Simulation summary

* Rb2TiF4Cl2 (C2/m): DFT-r2SCAN lowest optical phonon frequency at Γ (imaginary shown as negative) 36.63 cm^-1, mean electronic dielectric constant ε∞ 2.488, directionally averaged long-wavelength refractive index 1.577